| formula | symmetry | method | remark | energy of mixing from AgSbSe3 and AgSbS3 in the Cmcm structure [meV/atom] |
|---|---|---|---|---|
| ordered AgSbSe1.5S1.5 | Cm | MACE-MPA-0 (machine-learned potential) | doubtful: the cell and its end members may not have kept one structure | 9.987 |